| Crystal | Symmetry | Case | Functional | Remark | Result |
|---|---|---|---|---|---|
| Ba2Ga3Sn5 | C222 | Sb substituting for Sn (site 1 of 4), 1 in 15 | DFT (PBEsol) | - | N(E) within ~0.4 eV of EF 0.433 states/eV per atom |
| TaTiCo4Al10 intermetallic | C2/m, #12 | - | r2SCAN meta-GGA | - | N(E) within ~0.4 eV of EF 0.543 states/eV per atom |
| hafnium aluminum nitride (Hf6Al2N) | Fm-3m, #225 | - | HSE12s | - | N(E) within ~0.4 eV of EF 0.670 states/eV per atom |
| MnFe2Ni intermetallic | P4mm, #99 | - | DFT (PBEsol) | doubtful | N(E) within ~0.4 eV of EF 1.240 states/eV per atom; spin polarization near the Fermi level 17.32 %; maximum spin magnetic moment on a single atom 1.945 μB |
| Mg5IrPt4 | P4/mmm | - | HSE03 | doubtful | N(E) within ~0.4 eV of EF 0.281 states/eV per atom |
| Ru7CuAl6 intermetallic | P4/mmm, #123 | substitutional Ge on the Al site (Ge_Al) (site 2 of 3), 8.33% Ge substitution | HSE06 hybrid DFT | - | N(E) within ~0.4 eV of EF 0.658 states/eV per atom |
| Rb3PtO4 | I4/mmm | neutral Rb vacancy (4-fold site), 32-atom cell | BEEF-vdW | - | N(E) within ~0.4 eV of EF 1.000 states/eV per atom |
| Ti2PdZn intermetallic | I4/mmm, #139 | - | r2SCAN meta-GGA | - | N(E) within ~0.4 eV of EF 1.085 states/eV per atom |
| Pd5AgZn4 intermetallic | P4/mmm, #123 | neutral Zn-site vacancy (V_Zn) (site 2 of 2), simulation box of 40 atoms | r2SCAN meta-GGA | - | N(E) within ~0.4 eV of EF 0.253 states/eV per atom |
| Mg14NbGa intermetallic | P-6m2, #187 | neutral Mg-site vacancy (V_Mg) (next to 12 Mg), simulation box of 32 atoms | TASK | doubtful: the average over energy may be far from the value at the Fermi level itself, and can even change the other way | N(E) within ~0.4 eV of EF 0.368 states/eV per atom |
| platinum silver fluoride (PtAgF6) | P-31c, #163 | - | OFR2 | - | N(E) within ~0.4 eV of EF 0.768 states/eV per atom |
| BiCLa2Mg | P4/mmm, #123 | substitutional Sn on the Mg site (Sn_Mg), on 1 of 6 sublattice sites | HSE06 hybrid DFT | - | N(E) within ~0.4 eV of EF 0.331 states/eV per atom |
| MoSn5 intermetallic | I4/mcm, #140 | - | HSE06 hybrid DFT | - | N(E) within ~0.4 eV of EF 0.184 states/eV per atom |
| C2InSbV4 | P-6m2, #187 | substitutional Ta on the vanadium site (Ta_V) (site 2 of 2), on 1 of 16 sublattice sites | optB88-vdW | - | N(E) within ~0.4 eV of EF 0.779 states/eV per atom |
| Sc4Pt2PdAg | R-3m | Zr substituting for Sc (8-fold site), 1 in 16 | r2SCAN meta-GGA | - | N(E) within ~0.4 eV of EF 0.665 states/eV per atom |
| CaRh3GaGe | P-6m2 | neutral Ca vacancy, 36-atom cell | r2SCAN meta-GGA | - | N(E) within ~0.4 eV of EF 0.487 states/eV per atom |